With r2SCAN, we obtain for LiSb₃O₄I₂ (space group #38) an enthalpy of formation of -1.25 eV atom⁻¹.

Calculations on LiTiI₄ (space group #10) with r2SCAN+U+rVV10 yield a Curie-Weiss temperature θ_CW of 33 K.